Simulation summary

free-standing brookite TiO2(001) slab with 6 cation layers, hkl for a 9.2 × 5.4 × 5.1 Å cell, ε_biax = -2%, bare
functional: one-shot HSE06 on r²SCAN+rVV10 orbitals and geometries
remark: not checked against measurements; one-shot gaps come out too wide in this compound; the k-mesh can miss a band edge
electron affinity (from the bulk band edge, mean of both faces): 4.01 eV

freestanding ZrO2 membrane with (110) faces and 7 cation layers, derived from the tetragonal P42/nmc polymorph, Miller indices referred to a 3.6 × 3.6 × 5.2 Å cell, clean surface
functional: one-shot HSE06 on r²SCAN+rVV10 orbitals and geometries
remark: not checked against measurements; it may have no barrier to the lower form; only metastable; the k-mesh can miss a band edge
electron affinity (from the bulk band edge, mean of both faces): 3.04 eV

vacuum-separated HfO2 (010) slab containing 6 cation layers and constructed from the monoclinic structure (space group P21/c), O → 2 F substitution, 2 per 26 Å² on each side
functional: one-shot HSE06 on r²SCAN+rVV10 orbitals and geometries
remark: not checked against measurements; the k-mesh can miss a band edge
electron affinity (from the bulk band edge, mean of both faces): 4.07 eV

a free-standing (100) film of 6 cation layers cut from monoclinic (P21/c) Hf0.5Zr0.5O2, Hf and Zr in alternate planes, with 1 × (O added as a peroxide) on each face per 27 Å² cell
functional: one-shot HSE06 on r²SCAN+rVV10 orbitals and geometries
remark: not checked against measurements; the k-mesh can miss a band edge
electron affinity (from the bulk band edge, face with the higher vacuum level): 4.16 eV
electron affinity (from the bulk band edge, face with the lower vacuum level): 3.23 eV